Formula, Symmetry, System, Functional, Remark, Result
Li3CuCl4, R3m, "(11-20) surface, 3.8 Å film", HLE16, -, ionization energy 7.8 eV
VMoW2Te8, P3m1, -, HSE06 hybrid DFT, -, calculated widest gap near the Fermi level 0.447 eV
TcCaSrBaO6, I-4, -, SevenNet-0 (machine-learned potential), -, energy of mixing from Ba2CaTcO6 and Sr2CaTcO6 in the I4/m structure 7.830 meV/atom
NiNbSi (001), Pnma, 7.0 Å slab, SG4, -, density of states within about 0.2 eV of the Fermi level 0.978 states/eV per atom
Cu3Sr2O5, Cmmm, "lutetium replacing strontium, sublattice concentration 1/8", BEEF-vdW, doubtful: it includes the strain energy of another functional's geometry, substitution energy -1.7 eV
Sc4SbTe3 (100), I4/mmm, 8.7 Å slab, r²SCAN+SOC, -, calculated band gap 0.0 eV
Ca2MnBr6, -, sheet, HSE06 hybrid DFT, -, calculated widest gap near the Fermi level 4.797 eV; calculated gap between filled and empty levels 4.797 eV; largest spin moment on one atom 4.584 μB
SnTe3, P4/nmm, "(100) surface, 4.4 Å film", DFT (PBEsol), -, surface energy 0.3 J/m2
pseudolyonsite (V2Cu3O8), -, -, PBEsol0, not the ground state, calculated gap between filled and empty levels 3.219 eV; largest spin moment on one atom 0.735 μB
HfZr2Cr2N5, C2/m, "(001) surface, 9.8 Å film", r2SCAN meta-GGA, -, density of states within about 0.2 eV of the Fermi level 0.260 states/eV per atom; spin polarisation near the Fermi level 3.44 %
InSb, Cmcm, "cobalt replacing indium (site 1 of 2), with 16.7% cobalt", PBEsol+DMFT, -, largest lasting moment of a d shell in the paramagnet 0.465 μB; largest instantaneous moment of a d shell 1.470 μB
Mg2ScZn, F-43m, -, mTASK, -, density of states within about 0.4 eV of the Fermi level 0.351 states/eV per atom